Computed values

Task: estimate the DFT-HSE06 result for MgNiGe2O6 (space group P21/c).
Answer: theoretical VBM–CBM gap 4.2 eV